{"formula": "wurtzite AlN", "case": "Zr–Hf complex (Zr_Al–Hf_Al), charge 0, spin 1, about Cs symmetry, nucleus: Zr with 5 N at 2.09 to 2.79 Å, part of the defect and with the most spin", "xc": "DFT-HSE06", "remark": "hardly checked against measurements for such a metal; the ground state is unsure; much of the isotropic part may be the PAW potential's error; the isotropic part is numerically unsure by about 3 MHz; the orbital term is left out, and may be large; the isotropic part lacks core polarization", "isotropic component of the ⁹¹Zr hyperfine tensor [MHz]": 10.6}